Calculated properties

crystal & space group & theory & formation energy [eV/atom] \\
\hline
Rh$_{5}$Zn & Cmmm & r2SCAN & -0.09 \\